First-principles data

When trigonal Co2AuCu3Sn6(11-20) (space group P312) (10.6 Å film) is calculated with PET-OMat-S (machine-learned potential), the E_surf is 0.77 J/m².